First-principles data

c-In₂O₃, (Si_In + Oᵢ) complex, charge +2, spin 1/2, on the In site with 6 O at a mean 2.19 Å, about C1 symmetry, nucleus: In with 6 O at 2.11 to 2.21 Å, 4.47 Å from the atom with the most spin / DFT-HSE06 (remark: the isotropic part lacks core polarization) / principal ¹¹⁵In hyperfine value (smallest in size): -16.5 MHz / principal ¹¹⁵In hyperfine value (middle in size): -21.0 MHz / principal ¹¹⁵In hyperfine value (largest in size): -21.3 MHz
InGaZnO4 (P2/m), Mn on Ga's site, Ga and Zn ordered in rows, charge +2, spin 1, about Cs symmetry, nucleus: In with 6 O at 2.15 to 2.34 Å, 3.61 Å from the atom with the most spin / DFT-HSE06 (remark: the isotropic part lacks core polarization) / principal ¹¹⁵In hyperfine value (smallest in size): 3.37 MHz / principal ¹¹⁵In hyperfine value (middle in size): 3.60 MHz / principal ¹¹⁵In hyperfine value (largest in size): 7.61 MHz